We ran SevenNet-0+D3(BJ) (machine-learned potential) on the neutral oxygen vacancy ($\mathrm{V_{O}}$) (site 1 of 2) in Ge$_{2}$HfO$_{8}$Zr (I$\bar{4}$) (24-atom simulation cell, with respect to the elemental phases) and found that its formation energy E$_{f}$ is 4.22 eV.

We ran DFT (PBEsol) on the neutral niobium vacancy ($\mathrm{V_{Nb}}$) in ordered Nb$_{0.5}$Ta$_{0.5}$Mo (I4/mmm) (in-plane strain: -3% biaxial, plane: (001), cell size: 32 atoms, μ$_{i}$ = μ$_{i}$(pure element)) and found that its formation energy E$_{f}$ is 4.26 eV.

We ran r2SCAN meta-GGA on neutral antisite bismuth on the antimony sublattice ($\mathrm{Bi_{Sb}}$) in BiLa$_{4}$Sb$_{3}$ (Pm$\bar{3}$m) (32-atom simulation cell, with respect to the elemental phases) and found that its formation energy E$_{f}$ is 0.44 eV.

When a neutral Ge vacancy in SnGeO4 (Pnc2) (24-atom cell, from the pure elements) is calculated with MACE-MPA-0 (machine-learned potential), the formation energy E$_{f}$ is 10.64 eV.

We ran DFT (PBEsol) on a neutral native aluminum interstitial ($\mathrm{Al_{i}}$) in AlAs$_{6}$Ga$_{5}$ (P3m1) (36-atom simulation cell, with respect to the elemental phases) (remark: doubtful) and found that its formation energy E$_{f}$ is 1.62 eV.

We ran DFT (PBEsol) on a neutral S interstitial in NaLi3S2 (Fd-3m) (24-atom cell, from the pure elements) (remark: doubtful: it includes the strain energy of another functional's geometry) and found that its formation energy E$_{f}$ is 2.37 eV.

When a neutral Ga-on-Sb antisite in zinc-blende GaSb (F-43m) (32-atom cell, Sb-rich) is calculated with DFT (PBEsol) (remark: doubtful), the formation energy E$_{f}$ is 0.91 eV.

We ran DFT (PBE) on the neutral magnesium vacancy ($\mathrm{V_{Mg}}$) (site 6 of 7) in LiMg$_{14}$Sn (Amm2) (32-atom simulation cell, with respect to the elemental phases) (remark: doubtful: it includes the strain energy of another functional's geometry) and found that its formation energy E$_{f}$ is 0.66 eV.